{"formula": "Pm-3m Ti3AlN(100) deposited on Cmcm BaZnOS(010)", "xc": "r2SCAN+rVV10", "remark": "this method failed a lab check: work of separation", "work of separation [J/m²]": 1.09}
{"formula": "P4/mmm NbRu(111) deposited on P4/nmm TmOI(001)", "xc": "r2SCAN+rVV10", "remark": "this method failed a lab check: work of separation", "work of separation [J/m²]": 0.72}
{"formula": "P6_3/mmc Ti3AlC2(0001) deposited on P6_3/mcm Hf5Ge3(0001)", "xc": "r2SCAN+rVV10", "work of separation [J/m²]": 3.80, "shortest distance across [Å]": 2.67, "contact potential [eV]": 0.65}
{"formula": "Pm-3m YPt3(110) deposited on P6_3/mmc SrIn2P2(10-10)", "xc": "r2SCAN+rVV10", "remark": "this method failed a lab check: work of separation", "work of separation [J/m²]": 2.62}
{"formula": "P-6m2 NbN(10-10) on R-3m TlBiTe2(10-14)", "xc": "r2SCAN+rVV10", "remark": "this method failed a lab check: work of separation", "work of separation [J/m²]": 0.54}
{"formula": "Ta(110)/Li2O(111) interface", "xc": "r2SCAN+rVV10", "remark": "this method failed a lab check: a work of adhesion's change between two substrates", "work of separation [J/m²]": 0.54, "work of adhesion (at most twice the metal's surface energy) [J/m²]": 0.54, "contact angle [degrees]": 144}
{"formula": "Pm-3n V3Si(100) on Pm-3m Ni3Si(100)", "xc": "r2SCAN+rVV10", "work of separation [J/m²]": 5.62, "shortest distance across [Å]": 2.26, "contact potential [eV]": -0.58}
{"formula": "P2/c InNbO4(010) deposited on R-3m NaHF2(01-12)", "xc": "r2SCAN+rVV10", "work of separation [J/m²]": 0.60, "shortest distance across [Å]": 2.20, "interface dipole [eV]": 0.92}
{"formula": "CuAu(101)/LaScO3(100) interface", "xc": "r2SCAN+rVV10", "remark": "this method failed a lab check: a work of adhesion's change between two substrates", "work of separation [J/m²]": 1.06, "work of adhesion (at most twice the metal's surface energy) [J/m²]": 1.06, "contact angle [degrees]": 104}
{"formula": "Cmcm ZrGe2(001) deposited on C2/m As2Te3(001)", "xc": "r2SCAN+rVV10", "remark": "this method failed a lab check: work of separation", "work of separation [J/m²]": 1.16}
{"formula": "P4mm PbTiO3(100) on P21/m Bi2In4S9(100)", "xc": "r2SCAN+rVV10", "work of separation [J/m²]": 0.37, "shortest distance across [Å]": 2.21, "interface dipole [eV]": -1.26}
{"formula": "Fd-3m MgCu2(110) deposited on C2/c Cu6Sn5(100)", "xc": "r2SCAN+rVV10", "work of separation [J/m²]": 2.66, "shortest distance across [Å]": 2.46, "contact potential [eV]": -0.52}
{"formula": "P-3m1 PtSe2(0001) deposited on C2/c Y2SiO5(20-1)", "xc": "r2SCAN+rVV10", "remark": "this method failed a lab check: work of separation", "work of separation [J/m²]": 0.48}
{"formula": "I4_1/amd Mo2N(001) deposited on Im-3m Cr(100)", "xc": "r2SCAN+rVV10", "work of separation [J/m²]": 4.63, "shortest distance across [Å]": 1.97, "contact potential [eV]": 0.00}
{"formula": "Fm-3m Pd(100) deposited on P4/nmm WO3(001)", "xc": "r2SCAN+rVV10", "remark": "this method failed a lab check: work of separation", "work of separation [J/m²]": 0.83}
{"formula": "Fm-3m ThGe(100) on P4/mbm Nb3Si2(100)", "xc": "r2SCAN+rVV10", "work of separation [J/m²]": 2.69, "shortest distance across [Å]": 2.46, "contact potential [eV]": 0.53}